* zinc-blende Ge0.5Si0.5, Ca dopant on a Ge site, with the pure elements as reservoirs: hybrid DFT (HSE06) (remark: not converged with the cell's size; not checked against measurements) defect formation energy ΔHD,q (q = +1, EF = EV) 3.10 eV
* cubic Y2O3 (Ia-3), Zr on Y's site next to Zr on Y's site, charge 0, on the Y site with 6 O at 2.25 to 2.33 Å, atom: Zr with 6 O at 2.11 to 2.43 Å, part of the defect: r2SCAN ΔSCF (remark: such values missed their lab check, which had only other elements) Zr 3d XPS chemical shift vs. Zr on the Y site (q = +1) -1.41 eV, initial-state Zr 3d binding-energy shift with respect to the Zr_Y defect with charge +1 -0.69 eV, final-state relaxation contribution to the Zr 3d BE shift (reference: Zr on the Y sublattice at charge +1) -0.72 eV
* Si2CN4 (Aea2), Cr on Si's site: r2SCAN with HSE06 band edges (remark: such peaks were too low in GaN; this method missed its lab check on levels) luminescence band maximum for radiative capture of a hole by the defect with charge -1 1.99 eV
* InMe3 adsorbed on bare zinc-blende ZnS(110), coverage 0.82 per nm², intact: r2SCAN+rVV10 (remark: this method missed its lab check) adsorbate binding energy Eb (more negative = stronger binding) -1.14 eV
* bare β-Ga2O3(010), ordered monolayer of the alcohol C18H38O (R-OH → RO* + H*, R = octadecyl, H* on a surface anion): r2SCAN+rVV10 on rev-vdW-DF2 geometries (remark: not checked against measurements; the uncoated surface has a lower, rebuilt form; a small difference, which magnifies errors) ΔE_rxn per additional molecule for a coverage change from 2.91 to 4.37 nm⁻² (exothermic if negative) -3.1 eV
* H_i in a-In-Ga-Zn-O (In:Ga:Zn = 4:1:1), 174-atom sample no. 3: HISS + transition-state theory with r2SCAN prefactors (remark: a learned potential made the glass; the activation energy is too high, to judge by measurements) log10 of the diffusion pre-exponential factor D0 in cm²/s, charge state +1, 100 to 400 °C -2.2
* diamond-cubic germanium (Fd-3m, cubic), C-Sn pair (C_{Ge}–Sn_{Ge}), in its lowest form at each charge: hybrid DFT (HSE06) change in defect formation energy at -1.5% volumetric strain under hydrostatic deformation, charge state 0 -121 meV, change in defect formation energy at +1.5% volumetric strain under hydrostatic deformation, charge state 0 116 meV, formation energy shift for q = 0 under -2% in-plane biaxial strain on (001), energetically preferred orientation -218 meV, formation energy shift for q = 0 under +2% in-plane biaxial strain on (001), energetically preferred orientation 195 meV, ΔE_form (-1% strain, uniaxial stress ∥ [110], q = 0, most stable orientation) -56 meV, ΔE_form (+1% strain, uniaxial stress ∥ [110], q = 0, most stable orientation) 45 meV
* AlN(10-10) with each surface Al terminated by one F and each surface N by one H, etch step *Al + *NH2 + HF(g) → *Al-F + NH3(g) (HF turning NH2 into NH3; once the site has reacted with 1 HF), 0.93 nm² cell: RPBE//r2SCAN+rVV10 (remark: not checked against measurements; a higher saddle may lie on the way; the saddle covers only a later part of the step; the saddle covers only part of the step) reverse activation energy relative to the adsorbed products 1.48 eV
* ZrO2 in the tetragonal P42/nmc phase with 6.25% aluminum and 3.12% tungsten substitution on the cation sublattice, stress-free, one quasi-random Zr29Al2WO64 cell: DFT (LDA) (remark: not checked against measurements; the tetragonal cell is distorted, and is tetragonal only on average) computed energy gap (counting any defect levels) 2.92 eV
* decomposition of surface-bound CH3OH to surface-bound CH3O and H on Ru(0001) with 2.9 coadsorbed CH2CHCH2 per nm², 1.02 nm² cell: harmonic transition-state theory on RPBE//rev-vdW-DF2 (remark: any barrier to entering the layer is left out) log10 of the probability of reaction per impinging gas molecule at 300 °C, provided the layer does not block it -11.0
* amorphous In-Zn oxide (In:Zn = 5:1), In atom (bonded to 6 O; 2.57 Å from the defect) at interstitial H (charge -1; as a hydroxyl; nearest metals In at 2.5 Å, In at 2.6 Å, In at 2.6 Å, In at 2.8 Å and In at 2.9 Å): HSE06 on r2SCAN geometries (remark: such values missed their lab check, which had only other elements; a learned potential made the glass; it may ionize in a larger cell; metals trap two of the electrons, and in HSE06 such forms are almost never as stable as charge +1) nuclear quadrupole interaction constant C_Q(¹¹⁵In) 251 MHz
* zinc-blende gallium(III) arsenide, B-Cu pair (B_{Ga}–Cu_{Ga}), charge -2, atom: As with 1 B at 2.14 Å, 1 Cu at 2.38 Å and 2 Ga at 2.45 to 2.46 Å, 2.1 Å from the defect: HSE06 ΔSCF on r2SCAN geometries (remark: such values missed their lab check; one k-point can split like atoms by about 0.3 eV) As 3d core-level binding energy shift from the defect-free crystal -0.74 eV
* a free-standing (011) film of 8 cation layers cut from polar orthorhombic (Pca21) ZrO2, polar axis c, with 1 × (O replaced by NH) on each face per 38 Å² cell: PBEsol on r2SCAN+rVV10 geometries (remark: not checked against measurements; includes the effect of the field from its faces' net charge; it may have no barrier to the lower form; only metastable) area-normalized excess energy ΔE/2A (average of both faces, relative to the crystal and free NH3 and H2O at 0 K) 1.997 J/m², excess energy over the bulk monoclinic (P21/c) polymorph and free NH3 and H2O molecules at 0 K 641.7 meV per cation
* orthorhombic yttrium trifluoride, Br dopant on a F site, on the 4c site with 3 Y + 8 F neighbours at a mean 2.63 Å: r2SCAN with HSE06 band edges (remark: an unsure finite-size correction; the carriers may be the host's own; a charge may not be stable; the host's gap may be too narrow) E(+4/+2) - E_VBM 1.41 eV, E_CBM - E(+4/+2) 8.84 eV
* rutile stannic oxide (P4_2/mnm, tetragonal), Al-In pair (Al_{Sn}–In_{Sn}), in its lowest form at each charge: hybrid DFT (HSE06) (remark: the supercell may bias an open shell's anisotropy; not checked against measurements) shift of the defect formation energy on -1.5% hydrostatic volume change, q = -1, Fermi level pinned at the valence band maximum -50 meV, shift of the defect formation energy on +1.5% hydrostatic volume change, q = -1, Fermi level pinned at the valence band maximum 41 meV, strain-induced shift in formation energy under -2% in-plane biaxial strain on (001), q = -1, EF = E_VBM -28 meV, strain-induced shift in formation energy under +2% in-plane biaxial strain on (001), q = -1, EF = E_VBM -6 meV, formation energy relative to the unstrained crystal at -1% strain under [100] uniaxial stress, charge -1, Fermi energy at the valence band edge 0 meV, formation energy relative to the unstrained crystal at +1% strain under [100] uniaxial stress, charge -1, Fermi energy at the valence band edge 3 meV
* amorphous Al2O3 on amorphous InGaZn4O7, O atom (bonded to 1 H at 0.97 Å and 2 Al at 1.87 to 1.88 Å; bonded to the added H; 2.7 Å into the amorphous Al2O3 from the interface) at an O vacancy with added 2 H (charge +4; 1.6 Å into the amorphous Al2O3 from the interface) in a stack: PBEsol ΔSCF on HSE06 geometries (remark: atoms' shifts narrowly missed their lab check; one small model of the interface; includes a wider rearrangement of the stack; atoms move off their sites; the passivant doesn't stay bonded at the defect) core-level shift (CLS) of O 1s from its mean binding energy inside the pristine (defect-free) amorphous Al2O3 2.28 eV, initial-state contribution to the O 1s core-level shift relative to the mean line position inside defect-free amorphous Al2O3 1.91 eV, screening contribution to the O 1s binding-energy shift with respect to the average inside the a-Al2O3 without the defect 0.37 eV
* A-lanthanum(III) oxide, C dopant on a La site, net spin 3 μB at charge +4 and 2 μB at charge +3, in a metastable form at charge +3: DFT (r2SCAN) (remark: it has rearranged away from the named sites; the same atoms are lower as another defect; the spin is unsure; one charge would lose its carrier to a band; such values missed their lab check) 1D effective phonon energy ħΩ, charge +4, +4/+3 CCD 15 meV, ΔE_rel at q = +3, initial geometry q = +4 0.57 eV, HR factor, q = +3, starting at the q = +4 geometry 17, 1D effective phonon energy ħΩ, charge +3, +4/+3 CCD 22 meV, full width at half maximum of the emission band at 0 K for electron capture at charge +4 0.37 eV
* the gas-phase abstraction Sc(Me-amd)Cp2 + H → Sc(CH3NC(CH3)NCH2)Cp2 + H2, Me-amd: N,N'-dimethylacetamidinate: ωB97X-D3(BJ) length of the reacting C–H bond in the first reactant 1.11 Å, C–H Mayer bond order in the first reactant (reacting bond) 0.94, first reactant's Hirshfeld charge on scandium 0.42 e, net atomic charge on the first reactant's reaction-site C from Hirshfeld population analysis -0.06 e
* α-quartz SiO2 (P3221), Be on Si's site, charge -1, spin 1/2, about C1 symmetry, nucleus: O with 2 Si at 1.61 to 1.62 Å, 2.66 Å from the atom with the most spin: r2SCAN on HSE06 geometries CQ(¹⁷O) -5.29 MHz, net unpaired spin inside the atomic Voronoi polyhedron 0.013 electrons
* amorphous InGaO_x (In/Ga = 1/2), In atom (bonded to 7 O; 2.95 Å from the defect) at interstitial H (charge -1; as H on metal; nearest metals Ga at 1.5 Å, Ga at 1.9 Å, Ga at 2.8 Å, In at 3.0 Å and Ga at 3.1 Å): DFT (r2SCAN) (remark: not checked against measurements; a learned potential made the glass; usually not the lowest form at this charge; without the cell's charged background, about 0.2 eV higher per unit of positive charge; with the core hole its sign may differ) initial-state In 1s core-level shift (CLS) from the mean In binding energy in the defect-free film -0.10 eV, initial-state ΔBE(In 1s) vs. the same atom without the defect 0.01 eV
* molybdenum mononitride (Pnma, orthorhombic), interstitial O (O_{i}) diffusion, at rest O takes a site of N and pushes that atom out, at the highest saddle for diffusion in three dimensions, O next to 1 N, host N displaced off the lattice sites: DFT (r2SCAN) O Bader charge -0.90 e, Bader atomic volume of oxygen 7.0 Å³
* yttrium-doped HfO2 in the polar Pca2_1 phase, Y on 6.25% of cation sites with compensating V_O on 1.56% of O sites, (001) film at -2% biaxial strain, one quasi-random Hf30Y2O63 cell, uniform polarization reversal with the polar and spacer layers swapping roles: r2SCAN+rVV10 (remark: this method missed its lab check; real films switch at far lower fields) intrinsic switching field from the maximum slope of the energy path, forward 14.9 MV/cm, intrinsic Ec from the steepest slope of the path (backward) 11.6 MV/cm
* gas-phase oxidative addition of PH3 to RhCl3 to form RhH(PH2)Cl3: PBE0-D3(BJ)//ωB97X-D3(BJ) (remark: the same calculation in ωB97M-V missed its lab check on transition metals' reaction enthalpies; a ground state's spin is unsure; a species has a lower, rearranged form; the bond is only partly broken in the product) 298 K reaction enthalpy -42.5 kJ mol⁻¹
* regular Ge-Ge bond with 2 added F atoms near the nitrided GeO2/Ge(001) interface, 1.1 Å into the Ge from interface 2: hybrid DFT (HSE06) (remark: one site in one model) total spin magnetic moment (q = 0) 0.00 μB